Simulation summary

Within r2SCAN+rVV10 with HSE06 band edges, hexagonal ZnO(11-20) on orthorhombic Bi2TeO6(010) is found to have a valence band offset Ev(film) − Ev(substrate) of 0.199 eV and a conduction band offset Ec(film) − Ec(substrate) of -0.245 eV. ScTi3V4Mo4B8C4 [Amm2] was studied in PBEsol, where its formation energy per atom equals -0.76 eV atom⁻¹. Within HSE06+SOC, a Zn0.9375Cd0.0625S0.25Se0.75/Ge heterostructure on Ge(110) is found to have a valence band offset Ev(first layer) − Ev(second layer) of -1.63 eV, a calculated band gap of the first layer of 2.33 eV and a calculated band gap of the second layer of 0.716 eV. Within r2SCAN+rVV10, cubic Rb2O(110) covered by tetragonal Ti5Si4(101), fit 2 (remark: this method failed a lab check: work of separation) is found to have an ideal work of separation (W_sep) of 1.45 J/m2.